Computed values

crystal; case; theory; remark; result
the reaction CHCHC* → C2H2* + C* on Al-terminated NiAl(100); -; r²SCAN+rVV10//rev-vdW-DF2; the same calculation in rev-vdW-DF2 missed its lab check; activation barrier from the adsorbed reactant 0.99 eV
β-Si₃N₄(0001) surface bearing 6.0 OH and 6.0 NH per square nanometer; ordered monolayer of the aminosilane C10H12F5NSi (O-H* + R-SiMe2(NMe2) → O-SiMe2R* + HNMe2, R = pentafluorophenyl), 1-molecule cell, 2 molecules/nm²; rev-vdW-DF2; this kind of calculation missed its lab check; monolayer thickness (from the uncoated surface's top atom to the molecules', not counting H) 4.9 Å